DFT results

Crystal	Space group	Case	Method	Remark	Result
Nb5C6	P63/mcm	-	PET-OMat-S (machine-learned potential)	-	G_VRH 124.2 GPa; Young's modulus (Voigt–Reuss–Hill average) 316.8 GPa; single-crystal elastic constant C11 415.0 GPa; single-crystal elastic constant C12 120.7 GPa; single-crystal elastic constant C13 169.6 GPa; single-crystal elastic constant C33 370.5 GPa
WSiC2	P3m1	-	PET-OMat-S (machine-learned potential)	-	G_VRH 73.74 GPa; Young's modulus (Voigt–Reuss–Hill average) 198.9 GPa; single-crystal elastic constant C11 337.5 GPa; single-crystal elastic constant C12 145.4 GPa; single-crystal elastic constant C13 138.4 GPa; single-crystal elastic constant C33 468.3 GPa
Hf2NbO6	P-3m1	-	MACE-MPA-0 (machine-learned potential)	-	G_VRH 101.2 GPa; Young's modulus (Voigt–Reuss–Hill average) 269.9 GPa; single-crystal elastic constant C11 413.9 GPa; single-crystal elastic constant C12 180.4 GPa; single-crystal elastic constant C13 234.0 GPa; single-crystal elastic constant C33 324.9 GPa
Ga2AsSb	P3m1	on the lattice of Al2AsSb	WC	-	G_VRH 32.36 GPa; Young's modulus (Voigt–Reuss–Hill average) 81.28 GPa; single-crystal elastic constant C11 101.7 GPa; single-crystal elastic constant C12 37.39 GPa; single-crystal elastic constant C13 24.64 GPa; single-crystal elastic constant C33 123.0 GPa
TlPbI3	Pm-3m	-	GGA-PBEsol	-	G_VRH 6.02 GPa; Young's modulus (Voigt–Reuss–Hill average) 16.26 GPa; single-crystal elastic constant C11 46.54 GPa; single-crystal elastic constant C12 4.04 GPa; single-crystal elastic constant C44 1.62 GPa; Poisson's ratio νH in the Hill approximation 0.351
Ti3TaAl8	Imm2	-	PET-OMat-S (machine-learned potential)	-	G_VRH 73.57 GPa; Young's modulus (Voigt–Reuss–Hill average) 180.9 GPa; Poisson's ratio νH in the Hill approximation 0.229; longitudinal wave velocity of the polycrystalline aggregate 6.693 km/s; shear sound speed (polycrystalline) 3.966 km/s; Debye temperature ΘD from the average sound velocity 519.1 K
NaLiTa2O6	R32	-	GGA-PBE	-	G_VRH 86.83 GPa; Young's modulus (Voigt–Reuss–Hill average) 215.5 GPa; single-crystal elastic constant C11 261.6 GPa; single-crystal elastic constant C12 51.20 GPa; single-crystal elastic constant C13 90.27 GPa
Pd3Nb2S8	Pbam	-	PET-OMat-S (machine-learned potential)	-	G_VRH 16.18 GPa; Young's modulus (Voigt–Reuss–Hill average) 39.88 GPa; Poisson's ratio νH in the Hill approximation 0.233; longitudinal wave velocity of the polycrystalline aggregate 3.210 km/s; shear sound speed (polycrystalline) 1.895 km/s; Debye temperature ΘD from the average sound velocity 224.5 K
Tl2CdTiTe4	I-42m	-	PET-MAD-S 1.6 (machine-learned potential)	-	G_VRH 11.20 GPa; Young's modulus (Voigt–Reuss–Hill average) 28.85 GPa; single-crystal elastic constant C11 34.81 GPa; single-crystal elastic constant C12 15.77 GPa; single-crystal elastic constant C13 13.80 GPa; single-crystal elastic constant C33 50.05 GPa
In3GaN4	P3m1	-	SevenNet-l3i5 (machine-learned potential)	-	G_VRH 55.47 GPa; Young's modulus (Voigt–Reuss–Hill average) 146.1 GPa; single-crystal elastic constant C11 208.6 GPa; single-crystal elastic constant C12 101.2 GPa; single-crystal elastic constant C13 84.53 GPa; single-crystal elastic constant C33 243.1 GPa
SnPbSi	P3m1	-	PET-MAD-S 1.6 (machine-learned potential)	doubtful: it relaxed to a cell whose proportions differ from the given one's by over 8%	G_VRH 17.02 GPa; Young's modulus (Voigt–Reuss–Hill average) 45.37 GPa; single-crystal elastic constant C11 70.55 GPa; single-crystal elastic constant C12 27.05 GPa; single-crystal elastic constant C13 37.76 GPa; single-crystal elastic constant C33 60.42 GPa
EuPdRuAs2	P4/nmm	-	MACE-MPA-0 (machine-learned potential)	-	G_VRH 40.28 GPa; Young's modulus (Voigt–Reuss–Hill average) 107.3 GPa; single-crystal elastic constant C11 145.8 GPa; single-crystal elastic constant C12 84.65 GPa; single-crystal elastic constant C13 87.28 GPa; single-crystal elastic constant C33 144.0 GPa
NaLaBiI	P4/mmm	-	GGA-PBE	-	G_VRH 17.17 GPa; Young's modulus (Voigt–Reuss–Hill average) 43.54 GPa; single-crystal elastic constant C11 59.03 GPa; single-crystal elastic constant C12 33.73 GPa; single-crystal elastic constant C13 10.26 GPa; single-crystal elastic constant C33 58.43 GPa
BaCaCu2Si2	Pmm2	-	PET-MAD-S 1.6 (machine-learned potential)	-	G_VRH 25.59 GPa; Young's modulus (Voigt–Reuss–Hill average) 66.87 GPa
Co3NiGeSi3	Pm	-	SevenNet-l3i5 (machine-learned potential)	doubtful: it relaxed to a cell whose proportions differ from the given one's by over 8%	G_VRH 59.94 GPa; Young's modulus (Voigt–Reuss–Hill average) 160.7 GPa; Poisson's ratio νH in the Hill approximation 0.341; longitudinal wave velocity of the polycrystalline aggregate 6.087 km/s; shear sound speed (polycrystalline) 2.991 km/s; Debye temperature ΘD from the average sound velocity 434.9 K
AuNi2Sn	Amm2	-	MACE-MPA-0 (machine-learned potential)	-	G_VRH 29.02 GPa; Young's modulus (Voigt–Reuss–Hill average) 80.95 GPa